Pt5 W1 [Cmmm] by r²SCAN → perceptual lightness L* 86, CIELAB a* -1, b* (CIELAB color) 1, chroma C* 2
Cu2 Rh3 Sb1 [P-3m1] by r²SCAN → perceptual lightness L* 78, CIELAB a* 0.00, b* (CIELAB color) 3, chroma C* 3
Ba1 Rh1 Sn1 [P4/nmm] by r²SCAN → perceptual lightness L* 71, CIELAB a* 6, b* (CIELAB color) -3, chroma C* 7
C1 N2 O1 Sc4 [I4/mmm] by r²SCAN → perceptual lightness L* 62, CIELAB a* 0.00, b* (CIELAB color) -2, chroma C* 2
Au1 Pd4 Ti4 [I4/mmm] by r²SCAN → perceptual lightness L* 79, CIELAB a* -1, b* (CIELAB color) 0.00, chroma C* 1
C1 Sn1 Ti1 Zr1 [P6_3mc] by r²SCAN → perceptual lightness L* 75, CIELAB a* 1, b* (CIELAB color) -1, chroma C* 2
Al2 Mg3 Pd4 [P-3m1] by r²SCAN → perceptual lightness L* 80, CIELAB a* 6, b* (CIELAB color) 28, chroma C* 28
In1 Ir1 Mg2 [P6_3/mmc] by r²SCAN → perceptual lightness L* 79, CIELAB a* -4, b* (CIELAB color) 4, chroma C* 6
Co1 Ta5 [Cmmm] by r²SCAN → perceptual lightness L* 80, CIELAB a* 1, b* (CIELAB color) 2, chroma C* 2
Ge3 La2 Pd2 [Cmcm] by r²SCAN → perceptual lightness L* 75, CIELAB a* -2, b* (CIELAB color) 1, chroma C* 2
Ba1 N3 Zr2 [Immm] by r²SCAN → perceptual lightness L* 50, CIELAB a* 9, b* (CIELAB color) -8, chroma C* 12
La1 Pt5 Si2 [Immm] by r²SCAN → perceptual lightness L* 77, CIELAB a* 2, b* (CIELAB color) 2, chroma C* 3
B2 Ru1 Tb1 [Pnma] by r²SCAN → perceptual lightness L* 76, CIELAB a* 0.00, b* (CIELAB color) 8, chroma C* 8
YTi2Ga2 [I4/mmm] by r²SCAN → perceptual lightness L* 73, CIELAB a* -1, b* (CIELAB color) 0.00, chroma C* 1
Ag1 Cu2 Zn1 [Cmcm] by r²SCAN → perceptual lightness L* 92, CIELAB a* 0.00, b* (CIELAB color) 14, chroma C* 14
MgPtGa4 [Cmcm] by r²SCAN → perceptual lightness L* 87, CIELAB a* -2, b* (CIELAB color) 0.00, chroma C* 2
Al1 Mo1 Sc1 [Imma] by r²SCAN → perceptual lightness L* 80, CIELAB a* 0.00, b* (CIELAB color) 3, chroma C* 3
Ni3 Pt1 [Pmm2] by r²SCAN → perceptual lightness L* 86, CIELAB a* 0.00, b* (CIELAB color) 3, chroma C* 3
Cu1 Ga4 Mg2 Pd1 [Amm2] by r²SCAN → perceptual lightness L* 82, CIELAB a* 0.00, b* (CIELAB color) -2, chroma C* 2
Mg4PdGa3 [P4/mmm] by r²SCAN → perceptual lightness L* 91, CIELAB a* 0.00, b* (CIELAB color) 10, chroma C* 10
Au2 Ca5 Ga2 [Cmce] by r²SCAN → perceptual lightness L* 83, CIELAB a* -1, b* (CIELAB color) 0.00, chroma C* 1
YNiZn [Pmma] by r²SCAN → perceptual lightness L* 80, CIELAB a* 2, b* (CIELAB color) 2, chroma C* 2
Ca1 N2 [I4/mmm] by r²SCAN → perceptual lightness L* 78, CIELAB a* 10, b* (CIELAB color) -4, chroma C* 11
TmMo6S8 [R-3] by r²SCAN → perceptual lightness L* 74, CIELAB a* -1, b* (CIELAB color) 7, chroma C* 7